DFT results

We ran DFT-PBEsol on the Dy-Cu-Pb compound DyCuPb [P6₃mc, #186] and found that its formation enthalpy is -0.43 eV atom⁻¹.
When HfZr7 [Immm] is calculated with DFT (r2SCAN), the ρ is 7.34 g/cm3, the ΔE vs. competing phases is 37 meV/atom, the E_coh per atom is 5.75 eV atom⁻¹ and the DOS at the Fermi level is 1.01 per eV per atom.
We ran OFR2 on the Mn-Fe-Co compound MnFeCo₂ [P4/mmm, #123] and found that its ρ is 8.43 g/cm3 and its DOS at the Fermi level is 0.35 per eV per atom.
Measurements on Mo3C2 (phase not stated) find a formation enthalpy of -64 kJ/mol. We ran DFT (r2SCAN) on molybdenum carbide (Mo₃C₂) [R3̄c, #167] and found that its formation enthalpy is -0.07 eV atom⁻¹.
When molybdenum nitride (Mo₃N₂) [R3̄m, #166] is calculated with HSE06+D3, the ρ is 9.83 g/cm3 and the ΔE vs. competing phases is 11 meV/atom.
We ran r2SCAN+rVV10 on barium zinc sulfide (BaZnS₂) [Pnma, #62] and found that its net spin moment is 0.00 μB per atom.
We ran r2SCAN+rVV10 on ordered Ta₀.₅Nb₀.₅ [Cmmm, #65] and found that its formation enthalpy is 0.00 eV atom⁻¹.
When the La-Mn-Ir-Ga compound La₈MnIr₂₄Ga₁₅ [Cmm2, #35] is calculated with DFT (r2SCAN), the rigidity modulus is 90 GPa and the tensile modulus is 233 GPa.